DFT results

We ran rev-vdW-DF2 on Ru(CO)5 adsorbed on the CH3CH(CH2)CH3-precovered Al-terminated RuAl(100) surface (3.1 CH3CH(CH2)CH3/nm²) (1.61 nm² cell) and found that its shortest Ru–Al bond length between adsorbate and surface is 2.70 angstrom, its shortest C–Ru bond length between adsorbate and surface is 2.06 angstrom, its shortest C–Al bond length between adsorbate and surface is 2.20 angstrom, its shortest O–Al bond length between adsorbate and surface is 1.96 angstrom, its d_max(Ru-C) within the adsorbate is 2.11 angstrom and its d_max(C-O) within the adsorbate is 1.44 angstrom.